Calculated properties

r2SCAN run on Lu2Sn2O7 [Fd-3m], at 300 K finished: frequency below which heat is carried (50%) = 48 cm-1, frequency below which heat is carried (90%) = 265 cm-1
HSE06 + spin-orbit coupling run on Hg2Cd2ZnTe5 [I-4m2], electrons finished: Seebeck coefficient at 300 K (doping 1e+18 per cm³) = -152 μV/K, Seebeck coefficient at 300 K (doping 1e+19 per cm³) = -48 μV/K
r²SCAN+U and HSE06 run on Ta₂NiO₆ [P321, #150] finished: highest polar longitudinal frequency = 847 cm-1
r²SCAN+U run on Ni3Sb4O6F6 [I-43m] (remark: has imaginary modes) finished: highest phonon frequency = 769 cm-1, highest longitudinal phonon frequency at gamma = 769 cm-1